Compound; Symmetry; Method; Density ρ [g/cm3]; Nearest-neighbor distance averaged over all atoms [Å]; Cell parameter a [Å]; c [Å]; Shortest Hf–X distance (X any atom) [Å]; experiment
HfS2; P6_3/mmc; PBE+D3(BJ); 6.280; 2.560; 3.509; 12.03; 2.560; HfS2 (P-3m1): density = 6.03 g/cm³